First-principles data

[DFT (PBE)] hexagonal Mo3NbN4 (P-6m2), -0.5% biaxial strain parallel to (0001): εzz (z normal to the (0001) plane) = 0.265 %
[DFT (PBE)] 2H delafossite GaCuO2, +2% biaxial strain parallel to (0001): εzz (z normal to the (0001) plane) = -0.816 %
[r2SCAN+rVV10] rhombohedral B2O3 (R-3c), +2% biaxial strain parallel to (0001): εzz (z normal to the (0001) plane) = 0.431 %
[PBE+D3(BJ)] rhombohedral Pt3Se4S2 (R3), +1% biaxial strain parallel to (0001): εzz (z normal to the (0001) plane) = -1.419 %
[DFT-LDA] In2PSb (P3m1), -1% biaxial strain in the (0001) plane: εzz (z normal to the (0001) plane) = 0.567 %
[DFT-LDA] trigonal PdCo2 (P-3m1), +1.5% biaxial strain parallel to (0001): εzz (z normal to the (0001) plane) = -0.999 %
[DFT (PBE)] trigonal CuAu2Ge3 (P-3m1), +0.75% biaxial strain parallel to (0001): εzz (z normal to the (0001) plane) = -0.577 %
[DFT-LDA] rhombohedral ordered Zr0.5Ti0.5N (R-3m), +1% biaxial strain parallel to (0001): εzz (z normal to the (0001) plane) = -0.838 %
[DFT (PBE)] Hf2Ti2NbN5 (R3m), -0.5% biaxial strain in the (0001) plane: εzz (z normal to the (0001) plane) = 0.438 %
[r2SCAN meta-GGA] rhombohedral AlPtTa3Nb3 (R3), +2.25% biaxial strain parallel to (0001): εzz (z normal to the (0001) plane) = -2.200 %
[DFT (PBEsol)] rhombohedral IrMo (R-3m), +3% biaxial strain parallel to (0001): εzz (z normal to the (0001) plane) = -1.631 %
[r2SCAN meta-GGA] rhombohedral Ga2InScO6 (R3), -0.75% biaxial strain parallel to (0001): εzz (z normal to the (0001) plane) = 0.648 %
[DFT (PBE)] hexagonal Nb3YC3 (P-6m2), -3% biaxial strain parallel to (0001): εzz (z normal to the (0001) plane) = 2.411 %
[PBE+D3(BJ)] Mo2Se3Te (P3m1), -2.4% biaxial strain in the (0001) plane: εzz (z normal to the (0001) plane) = 1.043 %
[DFT (PBE)] rhombohedral ordered Sn0.1Ge0.2Si0.7 (R3m), +0.75% biaxial strain parallel to (0001): εzz (z normal to the (0001) plane) = -0.285 %
[PBE+D3(BJ)] epsilon-InSe (P-6m2), +1.5% biaxial strain in the (0001) plane: εzz (z normal to the (0001) plane) = -1.175 %